Computed values

| Crystal | System | Theory | Remark | Mean Born effective charge of Ba [e] | Mean Born effective charge of Zr [e] | Mean Born effective charge of O [e] |
|---|---|---|---|---|---|---|
| polar orthorhombic (Pca21) ZrO2 with Ba on 9.38% of the cation sites and compensating vacancies on 4.69% of the O sites | stress-free, one quasi-random Zr29Ba3O61 cell | r²SCAN+rVV10 | the polar phase is strongly distorted | 2.88 | 5.31 | -2.66 |